{"compound": "Ba2TiOS3", "space_group": "Immm", "method": "GGA-PBEsol", "calculated band gap [eV]": 0.78}
{"compound": "L12 TiCo3", "space_group": "Pm-3m", "system": "+1.5% biaxial strain in the (001) plane", "method": "SOGGA", "density of states within about 0.2 eV of the Fermi level [states/eV per atom]": 1.257, "mean Fermi velocity [10⁵ m/s]": 2.313, "spin polarisation near the Fermi level [%]": -53.88, "largest spin moment on one atom [μB]": 1.066, "energy relative to the unstrained cell [meV/atom]": 3.357, "mean in-plane stress, positive in tension [GPa]": 3.432}
{"compound": "Sr2MgCdAl8", "space_group": "Immm", "method": "BEEF-vdW", "volume [Å³/atom]": 22.7}
{"compound": "RbCl2", "space_group": "I4/mmm", "method": "WC", "calculated band gap [eV]": 2.63}
{"compound": "Hf3GeO8", "space_group": "Immm", "method": "r²SCAN", "volume [Å³/atom]": 11.7}
{"compound": "CoCu2SiSe4", "space_group": "I-42m", "method": "MACE-MPA-0 (machine-learned potential)", "remark": "not the ground state", "formation energy [eV/atom]": -0.24}
{"compound": "ordered Si0.5Sn0.125Ge0.375", "space_group": "P1", "method": "GGA-PBEsol", "highest zone-centre vibration of the computed cell [cm⁻¹]": 482.7, "energy of mixing from SiGe and SiSn in the C2/c structure [meV/atom]": 14.75}
{"compound": "TiW2CN2", "space_group": "Cm", "method": "BEEF-vdW", "density of states within about 0.2 eV of the Fermi level [states/eV per atom]": 0.103}
{"compound": "K2RbScI6", "space_group": "R3", "method": "SevenNet-l3i5 (machine-learned potential)", "lowest optical phonon at the zone centre (negative if imaginary) [cm⁻¹]": 23.45}
{"compound": "RbZn2BO3Cl2", "space_group": "R32", "system": "at 6 GPa", "method": "GGA-PBEsol", "mean electronic relative permittivity": 2.904, "long-wavelength refractive index (mean over directions)": 1.704, "birefringence (extraordinary less ordinary index)": -0.060}
{"compound": "BaPdAs2", "space_group": "Cmcm", "method": "HSE", "density of states within about 0.2 eV of the Fermi level [states/eV per atom]": 0.267}
{"compound": "NbCrCo", "space_group": "Imma", "method": "HSE", "lowest optical phonon at the zone centre (negative if imaginary) [cm⁻¹]": -145.0}